elementary step Al(acac)(N(CH$_3$)$_2$)2* → Al(acac)(N(CH$_3$)$_2$)* + N(CH$_3$)$_2$* over Al$_3$Sc(111) with mixed Al/Sc termination, acac: acetylacetonate by harmonic transition-state theory on optB88-vdW//rev-vdW-DF2 (remark: the same calculation in rev-vdW-DF2 missed its lab check on barriers) -> log10(k$_f$/s⁻¹) at 200 °C 3.2, log10(k$_f$/s⁻¹) at 300 °C 5.0, log10(k$_f$/s⁻¹) at 400 °C 6.3, log10(k$_{rev}$/s⁻¹) at 300 °C, per site at unit coverages 4.4, reactive sticking coefficient at 300 °C (log10) 0.0
loss of a C atom from CH$_3$C* to the Si-terminated Mo$_3$Si(110) surface, leaving CH$_3$* + C* by harmonic transition-state theory on rev-vdW-DF2 (remark: this method missed its lab check on barriers) -> log10(k$_f$/s⁻¹) at 200 °C -5.6, log10(k$_f$/s⁻¹) at 300 °C -2.4, log10(k$_f$/s⁻¹) at 400 °C -0.1, log10(k$_{rev}$/s⁻¹) at 300 °C, per site at unit coverages 3.2